Calculated properties

rev-vdW-DF2 gives ordered W0.75Mo0.25Se1.25Te0.75 [P3m1] (+4.5% [11-20]/[0001] shear strain) an average nearest-neighbor distance of 2.608 angstrom, a shortest W–neighbor distance in the first coordination shell of 2.560 angstrom and a d_max from W to its first coordination shell of 2.718 angstrom. DFT (PBEsol) gives PdNi5Al6 intermetallic [C2/m] (+1.5% biaxial strain in (010), no Poisson relaxation) an average nearest-neighbor distance of 2.507 angstrom, a shortest Ni–neighbor distance in the first coordination shell of 2.499 angstrom and a d_max from Ni to its first coordination shell of 2.555 angstrom.